Simulation summary

Crystal; Case; Functional; Remark; ΔE_ads (negative for stable adsorption) [eV]
HCOOH adsorbed on the Ru(0001) surface with 1.9 preadsorbed Cp ligands per nm²; surface cell area 1.59 nm²; optB88-vdW//rev-vdW-DF2; the same calculation in rev-vdW-DF2 missed its lab check on clean surfaces; -0.79